compound	space group	method	lowest zone-centre optic mode frequency (negative when imaginary) [cm^-1]
ZrS2	R-3m	HSE06+D3(BJ)	169.9
Mo₃Ge₄Si₂	C222	PET-MAD-S 1.6 (machine-learned potential)	130.7